A top Ti atom (originally bonded to 5 O) carrying 2 CF3COO (the surface has 2 H on its O atoms) on bare anatase TiO2(101) (1.55 nm² cell) was studied in r2SCAN+rVV10 (remark: a state may be metastable), where its QTAIM charge of the Ti atom equals 2.35 e, its Σq_Bader over the ligands equals -1.41 e, its outward relaxation of the Ti atom equals 0.47 angstrom, its shortest bond length between the Ti atom and the surface equals 1.78 angstrom and its no. of Ti-surface bonds left equals 5.